Simulation summary

According to DFT (r2SCAN), an O atom (neighbours Zn at 1.94 Å (which has 4 O), Zn at 1.95 Å (4 O), Zn at 2.04 Å (4 O), In at 2.23 Å (3 O); 3.5 Å from the defect) at an O vacancy holding one H (charge -1; as H on metal; the missing O was bonded to 1 In, 1 Ga and 1 Zn; nearest metals In at 1.7 Å, Zn at 1.8 Å, Ga at 2.3 Å, In at 3.7 Å and In at 4.2 Å) in amorphous InGaZnO4 of low density (4.75 g/cm³) (remark: such values missed their lab check; a learned potential made the glass; metals trap two of the electrons, and in HSE06 such forms are almost never as stable as charge +1) has a ¹⁷O QCC (C_Q) of -2.10 MHz and a quadrupolar asymmetry parameter η$_Q$ of 0.15.